| formula | symmetry | functional | result |
|---|---|---|---|
| VCrMnIr | F-43m, No. 216 | r²SCAN | N(EF) with SOC 0.62 per eV per atom; E_coh with spin-orbit coupling 4.77 eV atom⁻¹ |
| YRh2Sn | P6_3/mmc, No. 194 | r²SCAN | N(EF) with SOC 0.63 per eV per atom |
| NaCl-type PuAs | - | r2SCAN+rVV10 | N(EF) with SOC 0.21 per eV per atom |
| YbHfIr2 | P4/mmm, No. 123 | r²SCAN | N(EF) with SOC 1.39 per eV per atom |
| Ca4AuGe3 | Pmm2 | r²SCAN | N(EF) with SOC 0.44 per eV per atom |
| Ti2Ta2Nb3 | C2/m, No. 12 | r²SCAN | N(EF) with SOC 1.57 per eV per atom; E_coh with spin-orbit coupling 6.15 eV atom⁻¹ |
| TiMnIrSn | F-43m, No. 216 | r²SCAN | N(EF) with SOC 0.47 per eV per atom |
| YPt2Zn2 | P2_1/m, No. 11 | r²SCAN | N(EF) with SOC 0.39 per eV per atom; E_coh with spin-orbit coupling 4.29 eV atom⁻¹ |
| Sc3Hf4ZrN8 | R-3m | r²SCAN | N(EF) with SOC 0.24 per eV per atom; E_coh with spin-orbit coupling 7.06 eV atom⁻¹ |
| LaYPt2Ge4 | Immm | r²SCAN | N(EF) with SOC 0.30 per eV per atom |
| TiPtAu | P4/nmm | r²SCAN | N(EF) with SOC 0.40 per eV per atom |
| Y3IrPt2In2Sn | Amm2, No. 38 | r²SCAN | N(EF) with SOC 0.61 per eV per atom |